[PBEsol on HSE06 geometries] rutile SnO2, pair made of a substitutional Sb impurity at the Sn site and a Sn vacancy, charge -2, spin 1/2, about C1 symmetry, nucleus: Sn with 6 O at 2.02 to 2.08 Å, 2.06 Å from the atom with the most spin (remark: not fully relaxed; the isotropic part lacks core polarization): isotropic ¹¹⁹Sn hyperfine coupling constant A_iso = 256 MHz, A_dip(¹¹⁹Sn) (A∥ = A_iso + 2A_dip) = 3.75 MHz